Computed values

(010) monoclinic Ca₃Ga₂Ge₄ surface [C2/m], film 6.1 angstroms in thickness
functional: GGA-PBEsol
calculated band gap: 0.00 eV

(010) monoclinic Ag₂SeTe₂ surface [C2/m], film 8.2 angstroms in thickness
functional: HISS
calculated band gap: 0.00 eV

(10-10) hexagonal In₃PdRu₂Sc₃ surface [P-62m], film 6.6 angstroms in thickness
functional: HSE
calculated band gap: 0.00 eV

tetragonal Pb₈S₂Se₅Te [I4/mmm]
functional: HSE
calculated band gap: 0.72 eV